First-principles data

revTPSS gives WInCl6 in F-43m a calculated band gap of 0.00 eV.

HSE gives ordered SrCd0.5Zn0.5OSe in P3m1 (on the lattice of Sr2CdZnO2S2) a calculated band gap of 2.79 eV.

WC predicts that Ir4Zn3Si in I4/mmm has a calculated band gap of 0.00 eV.

GW (G0W0 from r²SCAN) gives CaGaAlSe2TeS in P1 a calculated band gap of 3.50 eV.

MS-B86bl predicts that PbSnTeSe in Pmm2 (-1.5% uniaxial strain along [100]) has a calculated band gap of 0.00 eV.

r²SCAN predicts that Fe6AlGe in P-6m2 (no spin) has a calculated band gap of 0.00 eV.

M06-HF gives MgLa2ZrO6 in R-3 a calculated band gap of 13.31 eV.

sX-LDA predicts that Si5H10N2Te2 in C2/c (at 6 GPa) has a calculated band gap of 2.32 eV.

HSEsol gives beta-lead monoxide (at 0.5 GPa) a calculated band gap of 2.93 eV. When PbO (massicot (β), Pbcm) at ambient pressure is measured, the band gap is 2.8 eV (approximate value).

r²SCANh gives Hg3STe2 in C2 (C2 order with 48% unlike pairs) a calculated band gap of 1.85 eV.

HSE06+D3 predicts that C6H8N10O10 in P-1 (+1% biaxial strain in the (001) plane, other dimensions held) has a calculated band gap of 3.60 eV.

TPSS predicts that hexagonal zirconium monoxide (+0.5% biaxial strain in the (0001) plane) has a calculated band gap of 0.00 eV.

HSE predicts that MgCuAgZn6 in Cm has a calculated band gap of 0.00 eV.

HSE gives Pb7STe6 in C2/m (+1% biaxial strain in the (001) plane, other dimensions held) a calculated band gap of 1.11 eV.

HSE predicts that Cd2SSe in Pmmn has a calculated band gap of 0.63 eV.

DD-r²SCANH predicts that 4H-silicon carbide in P63mc (+3% shear strain between [1-100] and [11-20]) has a calculated band gap of 3.19 eV. Experiment gives unstrained SiC (4H, P63mc) a band gap of 3.26 eV (300 K).